formula  space group  system  method  remark  a_iso(¹¹⁹Sn) [MHz]  ¹¹⁹Sn dipolar hyperfine coupling T (A∥ = a_iso + 2T) [MHz]
rutile SnO2  P42/mnm  Y on Sn's site, charge +1, spin 1, about C2v symmetry, nucleus: Sn with 6 O at 2.04 to 2.09 Å, 3.66 Å from the atom with the most spin, mean of 4 alike  HSE06 hybrid DFT  the isotropic part lacks core polarization  9.42  -0.58